Simulation summary

Crystal & Space group & Case & Method & Remark & Result \\
\hline
baddeleyite-type HfO$_2$ & - & substitutional cobalt impurity at the hafnium site, charge +2, spin 3/2, about C1 symmetry, nucleus: O with 1 Co at 1.90 Å and 3 Hf at 2.17 to 2.29 Å, 1.9 Å from the atom with the most spin & PBEsol on HSE06 geometries & a lower, rearranged state exists; the ground state is unsure; another electronic state than HSE06's & isotropic hyperfine interaction with the oxygen-17 nucleus -0.49 MHz; ¹⁷O anisotropic hfi parameter (A∥ − a)/2 2.08 MHz; C$_Q$(¹⁷O) -5.37 MHz; site spin magnetisation (Voronoi-cell integration) 0.013 electrons \\
single Mo adatom on Ir-substituted Cu(100) (Ir in 1/4 of the top layer) & - & - & r2SCAN+rVV10 & this method missed its lab check on metal adatoms; the adatom is metastable, as it's lower once it enters or rearranges the surface; functionals disagree on its spin; the added element's arrangement is assumed & energy change on adsorbing an isolated atom on the surface (negative if bound) -3.719 eV \\
β-Si3N4(0001) with 6.0 NH2 and 6.0 NH per nm² & - & reaction N-H* + SiH2Cl2 → N-SiHCl2* + H2 (first ligand exchange), 1.50 nm² cell & HSE06-D3(BJ)//r2SCAN+rVV10 with a ωB97M-V cluster correction & not checked against measurements; other bonds change too & overall reaction energy ΔE (isolated reactants → isolated products) -1.07 eV; net energy change for adsorption plus surface reaction, starting from separated reactants and excluding product desorption -1.14 eV; gaseous product desorption energy 0.07 eV \\
a 2-atom Cu cluster on α-cristobalite SiO2(101) with 4.9 Si-CH3 per nm² & - & unreacted with the surface & r2SCAN+rVV10 & this method missed its lab check & energy of the heaped or upright form less the flat-lying form -0.26 eV \\
Cu3P & P63cm & r2SCAN structure & LAK & - & areal ballistic conductance for transport normal to the (0001) plane 0.0938 ×10¹⁵ S/m²; areal ballistic conductance for transport normal to the (10-10) plane 0.104 ×10¹⁵ S/m²; areal ballistic conductance for transport normal to the (11-20) plane 0.106 ×10¹⁵ S/m²; areal ballistic conductance for transport normal to the (10-11) plane 0.101 ×10¹⁵ S/m² \\
Nd-doped tetragonal (P42/nmc) HfO$_2$ with Nd on 18.8% of cation sites and compensating vacancies on 4.69% of O sites & - & stress-free, one quasi-random Hf26Nd6O61 cell & HSE06 hybrid DFT & not checked against measurements; the tetragonal cell is distorted, and is tetragonal only on average; nearer to cubic than to tetragonal; 4f levels left out & computed electronic band gap (counting any defect levels) 5.66 eV \\
bare Ru(0001) & - & reaction Ru(tmm)(CO)3 → C7H5O3Ru* + H* (by C-H scission; Ru(tmm)(CO)3 = tricarbonyl(trimethylenemethane)ruthenium) at a full inhibitor layer of butylphosphonic acid (bound by BuPO3H2 → PC4H10O3* + ½ H2; 5.7 per nm²), 1.57 nm² cell & optB88-vdW//r2SCAN+rVV10 & not checked against measurements; a surface atom is drawn up, over an unknown barrier; from a constrained structure, not a true saddle; its electronic state is in doubt; the reference layer relaxed to a lower form & apparent activation energy relative to the separated reactants 7.50 eV; energy barrier with respect to the adsorbed state 8.03 eV; change in transition-state energy on inhibition, inhibited minus uninhibited, most favourable site on each surface 10.23 eV \\
N vacancy near the interface of Si$_3$N$_4$ deposited on the polar faces of GaN & - & 3.4 Å into the amorphous Si3N4 from interface 1, the Ga face, (0001), of GaN against Si3N4, total charge +2, reaction: H in the N vacancy → the vacancy + H on a nearby anion & r2SCAN meta-GGA & one path at one site in one model; the reactants have a lower arrangement; not checked against measurements & forward barrier height 1.50 eV; energy of the final state relative to the initial state -0.29 eV \\